Computed values

According to transition-state theory on RPBE//r2SCAN+rVV10, the reaction Si2H6(g) → SiH3* + SiH3* (dissociative adsorption; the two halves go to the two atoms of one dimer) at whichever two nearby dimer atoms give the lowest path (bare Si and bare Si) on 2×1-reconstructed clean Si(001) surface at +1.5% biaxial in-plane strain (2.44 nm² surface cell) (remark: r2SCAN+rVV10 missed its lab check on barriers; a lower path may exist) has a lg(r/s⁻¹) per free surface site, gas → TS, 1 Torr, 400 °C of -3.5, a lg(r/s⁻¹) per free surface site, gas → TS, 1 Torr, 600 °C of -2.3, a lg(r/s⁻¹) per free surface site, gas → TS, 1 Torr, 800 °C of -1.4 and a lg(r/s⁻¹) per free surface site, gas → TS, 1 Torr, 1000 °C of -0.8.

According to transition-state theory on r2SCAN+rVV10, the reaction SiHCl3(g) → SiHCl2* + Cl* (dissociative adsorption) at the two atoms of one dimer (bare Ge and bare Ge) on otherwise H-terminated Si(001)-(2×1) (2.36 nm² surface cell) (remark: this method missed its lab check on barriers) has a lg(r/s⁻¹) per free surface site, gas → TS, 1 Torr, 400 °C of 0.7, a lg(r/s⁻¹) per free surface site, gas → TS, 1 Torr, 600 °C of 0.8, a lg(r/s⁻¹) per free surface site, gas → TS, 1 Torr, 800 °C of 1.0, a lg(r/s⁻¹) per free surface site, gas → TS, 1 Torr, 1000 °C of 1.1, a log₁₀ of the first-order rate constant for reaction from the adsorbed state, in s⁻¹, at 400 °C of 9.0 and a log₁₀ of the first-order rate constant for reaction from the adsorbed state, in s⁻¹, at 600 °C of 9.6.

According to transition-state theory on HSE06-D3(BJ)//r2SCAN+rVV10, the ligand transfer O* + PCl3 → O-PCl2* + Cl*, which hands Cl to a top Si atom (originally bonded to 4 O) on amorphous SiO2 with 1.4 free OH per nm² (1.45 nm² cell) (remark: not checked against measurements; one patch of a glass that a learned potential made; the site is in a strained three-membered ring; the surface is metastable, as it has a lower form) has a log10 of the pseudo-first-order rate constant in s⁻¹ per free site, from the gas at 1 Torr and 150 °C of -11.7, a log10 of the pseudo-first-order rate constant in s⁻¹ per free site, from the gas at 1 Torr and 250 °C of -9.4, a log10 of the pseudo-first-order rate constant in s⁻¹ per free site, from the gas at 1 Torr and 350 °C of -7.7, a log10 of the first-order rate constant in s⁻¹ for reaction of the adsorbed reactant at 150 °C of -6.5, a log10 of the first-order rate constant in s⁻¹ for reaction of the adsorbed reactant at 250 °C of -3.0 and a log10 of the first-order rate constant in s⁻¹ for reaction of the adsorbed reactant at 350 °C of -0.7.

At the transition-state theory on HSE06-D3(BJ)//r2SCAN+rVV10 level, the reaction Si3H8(g) + H* → SiH3* + Si2H6(g) (exchange with a surface group; the two bonds swap partners) at a surface Ge atom on H/Ge(111) (1.25 nm² surface cell) (remark: not checked against measurements) shows a lg(r/s⁻¹) per free surface site, gas → TS, 1 Torr, 300 °C of -12.9, a lg(r/s⁻¹) per free surface site, gas → TS, 1 Torr, 400 °C of -10.7, a lg(r/s⁻¹) per free surface site, gas → TS, 1 Torr, 500 °C of -9.1, a log₁₀ of the first-order rate constant for reaction from the adsorbed state, in s⁻¹, at 300 °C of -5.5, a log₁₀ of the first-order rate constant for reaction from the adsorbed state, in s⁻¹, at 400 °C of -2.8 and a log₁₀ of the first-order rate constant for reaction from the adsorbed state, in s⁻¹, at 500 °C of -0.8.